Simulation summary

| crystal | space group | functional | other spins edge below the valence band top [eV] | other spins edge above the conduction band bottom [eV] |
|---|---|---|---|---|
| K2AgP4O12 | Cc, monoclinic | r²SCAN | 0.29 | 3.94 |
| KEu2TaO6 | C2/m | r²SCAN | 0.88 | 3.60 |
| NiMn5(PO4)6 | R3 | r2SCAN+U | 0.36 | 1.01 |
| CsTlTcF6 | P42nm, tetragonal | r²SCAN | 1.96 | 0.99 |
| K4SmNp3O12 | P-1, triclinic | r2SCAN+U | 1.02 | 0.09 |
| CsTl2MoBr6 | P21/c, monoclinic | r2SCAN+U+rVV10 | 0.40 | 0.54 |
| In2PaBr6 | P21/c, monoclinic | r2SCAN+rVV10 | 1.32 | 0.43 |
| MnGaAm2O6 | P21/c, monoclinic | r2SCAN+U | 0.65 | 0.25 |
| RbGdP4O12 | P21/c, monoclinic | r²SCAN | 0.03 | 0.97 |
| ScAm(BO3)2 | R-3, rhombohedral | r²SCAN | 2.05 | 2.40 |
| C2H12F6N2O6P2U2 | P-1, triclinic | r2SCAN+rVV10 | 2.87 | 0.95 |
| K2CuMnBr6 | I4/m, tetragonal | r2SCAN+U+rVV10 | 0.73 | 2.79 |